Computed values

HSE06 on r2SCAN geometries run on a-InGaZnO4 at a low density of 5.24 g/cm³, O atom (bonded to 1 In and 2 Ga; 3.85 Å from the defect) at an O vacancy holding one H (charge +1; as H on metal; the missing O was bonded to 2 Ga and 2 Zn; nearest metals Ga at 1.8 Å, Ga at 1.9 Å, Zn at 2.6 Å, Zn at 3.3 Å and Zn at 3.6 Å) (remark: such values missed their lab check; a learned potential made the glass) finished: ¹⁷O quadrupole coupling constant (C_Q) = 5.31 MHz